First-principles data

When the intermetallic CaPd2Zn2(100) surface [I4/mmm] (4.1 Å film) is calculated with PBEsol, the electronic DOS in a window of about ±0.2 eV centered on the Fermi energy is 0.392 states/eV per atom.
When a (001) thin film of intermetallic SrMg6La5 (about 8 Å thick ({110} on the underlying cubic axes), with Nd for the outermost La) is calculated with r2SCAN (remark: doubtful), the electronic DOS in a window of about ±0.2 eV centered on the Fermi energy is 1.568 states/eV per atom.
When the intermetallic Ti2NbRh3(110) surface [P4/mmm] (6.2 Å film) is calculated with HSE06, the electronic DOS in a window of about ±0.2 eV centered on the Fermi energy is 0.513 states/eV per atom.
We ran HSE06 on a (110) thin film of intermetallic Ca3Pd2Au (about 7 Å thick, with Cu for the outermost Au) and found that its electronic DOS in a window of about ±0.2 eV centered on the Fermi energy is 0.273 states/eV per atom.
We ran r2SCAN on intermetallic TiCu2 [P6/mmm] and found that its electronic DOS in a window of about ±0.2 eV centered on the Fermi energy is 0.652 states/eV per atom and its Fermi-surface average of vF is 4.335 10⁵ m/s.
When the titanium telluride Ti3Te4 [C2/m] is calculated with r2SCAN+SOC, the electronic DOS in a window of about ±0.2 eV centered on the Fermi energy is 0.846 states/eV per atom.
When the intermetallic HfTiCu(110) surface [I4mm] (10.7 Å film) is calculated with AM05, the electronic DOS in a window of about ±0.2 eV centered on the Fermi energy is 1.108 states/eV per atom.
We ran vdW-DF3-opt1 on a two-dimensional structure of PtPd2Te3Se3 [R3] (4 layers) and found that its electronic DOS in a window of about ±0.2 eV centered on the Fermi energy is 0.402 states/eV per atom.